DFT results

r2SCAN on r2SCAN+rVV10 geometries run on freestanding anatase (I41/amd) TiO₂ (100) slab with 8 cation layers, 2×1 cell, with 4 H2O taken up on each face per 72 Å² cell (remark: not checked against measurements; these methods wrongly put other TiO2 phases below rutile) finished: E − E(bulk P42/mnm rutile + free H₂O) at 0 K = -67.0 meV per cation, total energy of the uncleaved crystal relative to that of bulk rutile (space group P42/mnm) = -42.5 meV per cation
PBEsol on r2SCAN+rVV10 geometries run on a free-standing (110) film of 4 cation layers cut from rutile (P42/mnm) GeO2, 2×1 cell, with 5 H2O taken up on each face per 36 Å² cell (remark: not checked against measurements) finished: E − E(bulk P42/mnm rutile + free H₂O) at 0 K = -313.1 meV per cation